crystal & symmetry & method & remark & result \\
\hline
triclinic Cd$_5$Mn$_2$Fe$_8$Ga$_6$S$_{28}$ & P1 & DFT-r2SCAN & the magnetic order is undecided & largest atomic moment 4.12 μB; magnetisation 0.11 T; lead of parallel spins over the best other order -466 meV per magnetic atom \\
trigonal V$_{10}$Si$_6$B & P$\bar{3}$1m & DFT-r2SCAN & - & density 5.42 g/cm³; energy above competing phases -15 meV/atom; cohesive energy 5.43 eV/atom; states at Fermi level 0.58 per eV per atom \\
monoclinic Cu$_4$VO$_4$ & C2/m & r2SCAN+U & - & formation energy -1.1 eV per atom \\
monoclinic RuGe$_2$ & C2/m & DFT-r2SCAN & - & formation energy -0.2 eV per atom \\